Simulation summary

calcium sulphate (CaSO4) (space group F-43m, No. 216) | PBEsol0 | theoretical electronic band gap 7.51 eV
HfSi2O6 (space group C222, No. 21) | DFT (r2SCAN) | D_calc 3.623 g/cm3 | ⟨dNN⟩ 1.650 Å | unit-cell parameter a 5.166 Å | b lattice parameter 9.826 Å | unit-cell edge length c 5.971 Å | mean distance d_avg of the 4 nearest atoms from the Hf site 1.935 Å
cesium thallium bismuth fluoride Cs2TlBiF6 (space group Fm-3m, No. 225) | PBE0 | theoretical direct band gap 4.107 eV
RbTaO3 (space group Amm2), on the lattice of KTaO3 | DFT-PBE (remark: doubtful) | ⟨dNN⟩ 2.150 Å